Cu2MoSe4 (space group #111), niobium substitutional on molybdenum (Nb_Mo); r2SCAN+rVV10 with HSE06 band edges; number of unpaired electrons per defect of charge 0: 1; number of unpaired electrons per defect of charge -1: 0.00
YMgInS4 (space group Imma), Ca on Y's site; r2SCAN with HSE06 band edges (remark: further charges may be stable); number of unpaired electrons per defect of charge 0: 1; number of unpaired electrons per defect of charge -1: 0.00
2H-silicon carbide (space group #186), native silicon interstitial (Si_i); r2SCAN with HSE06 band edges; number of unpaired electrons per defect of charge +4: 0.00; number of unpaired electrons per defect of charge +3: 1; number of unpaired electrons per defect of charge +2: 0.00; number of unpaired electrons per defect of charge 0: 0.00
Cu3NbSe2S2 (space group Cmm2), Se vacancy; r2SCAN with HSE06 band edges; number of unpaired electrons per defect of charge +1: 1; number of unpaired electrons per defect of charge 0: 0.00; number of unpaired electrons per defect of charge -1: 1
Bi6Ti3TeO18 (space group #1), nitrogen substitutional on oxygen (N_O), Wyck. 1a, frac. coords. 0.39 0.36 0.41; r2SCAN with HSE06 band edges; number of unpaired electrons per defect of charge +1: 2; number of unpaired electrons per defect of charge 0: 1; number of unpaired electrons per defect of charge -1: 0.00
2H-molybdenum disulfide, nickel substitutional on molybdenum (Ni_Mo); r2SCAN+rVV10 with HSE06 band edges; number of unpaired electrons per defect of charge +1: 1; number of unpaired electrons per defect of charge 0: 0.00; number of unpaired electrons per defect of charge -1: 1; number of unpaired electrons per defect of charge -2: 0.00
Na3Cd2AsO6 (space group #12), missing oxygen atom (v_O), Wyckoff 4i, at 0.29 0 0.7 in direct coordinates; r2SCAN with HSE06 band edges (remark: further charges may be stable); number of unpaired electrons per defect of charge +2: 0.00; number of unpaired electrons per defect of charge +1: 1; number of unpaired electrons per defect of charge 0: 0.00
CsK2Sb (space group Fm-3m), Sn on Sb's site; r2SCAN+rVV10 with HSE06 band edges; number of unpaired electrons per defect of charge +1: 2; number of unpaired electrons per defect of charge 0: 1; number of unpaired electrons per defect of charge -1: 0.00